Calculated properties

With r²SCAN+rVV10, we obtain for an indium-on-molybdenum substitution in D019 Co3Mo (1 in every 6 substituted) a ΔE_sub of 1.23 eV.
Calculations on AsScSr (100) [#129] (14.9 Å thick layer) with MS-B86bl (remark: doubtful: it includes the strain energy of another functional's geometry) yield a γ_surf of 0.73 J m-2.
Calculations on Sr3Co2O4Cl2 [I4/mmm] with r²SCAN+rVV10 yield a D(E) averaged from about 0.4 eV below to about 0.4 eV above E_F of 0.317 states/eV per atom, a spin polarization P close to the Fermi level of -68.87 % and a maximum atom-resolved spin moment of 2.235 Bohr magnetons.
With HSE06, we obtain for Fe2VW [#123] (remark: doubtful: it includes the strain energy of another functional's geometry) a heat of formation of 0.59 eV atom⁻¹.